Simulation summary

GGA-PBE run on Ta2Re3 (R-3m) finished: DOS within ~0.2 eV of E_F = 0.624 states/eV per atom
GGA-PBEsol run on HfAu2Al (Fm-3m) finished: DOS within ~0.2 eV of E_F = 0.307 states/eV per atom, shear modulus (VRH average) = 25.49 GPa, E_Hill = 72.63 GPa, C11 = 175.4 GPa, C12 = 152.6 GPa, C44 = 43.28 GPa
vdW-DF-cx run on VTiNbN3 (I4mm) finished: DOS within ~0.2 eV of E_F = 0.616 states/eV per atom
GGA-PBE run on fcc gold finished: DOS within ~0.2 eV of E_F = 0.281 states/eV per atom, average v_F = 13.46 10⁵ m/s